Simulation summary

[r2SCAN+rVV10] hydroxylated α-cristobalite SiO2(101) (single silanols, 4.9 OH/nm²), reaction O-H* + AsCl3 → O-AsCl2* + HCl (first ligand exchange), lateral cell size 1.63 nm²: saddle-point distance R(H···Cl) of the bond formed in the reaction = 2.42 Å, saddle-point distance R(As···O) of the bond formed in the reaction = 2.17 Å, TS bond length of the scissile O-H bond = 0.98 Å, TS bond length of the scissile As-Cl bond = 2.44 Å
[HSE] monoclinic ZrO2, Mg–Cl complex (Mg(Zr)–Cl(O)), charge 0, spin 1/2, on the O site with 3 Zr at a mean 2.09 Å, about C1 symmetry, nucleus: Mg with 5 O at 1.95 to 2.45 Å and 1 Cl at 2.34 Å, part of the defect, 2.33 Å from the atom with the most spin (remark: this charge is never the stable one; the isotropic part lacks core polarization): ²⁵Mg Fermi contact term a_iso = 1.31 MHz, axial component b of the ²⁵Mg hyperfine tensor (A_∥ = A_iso + 2b) = -0.23 MHz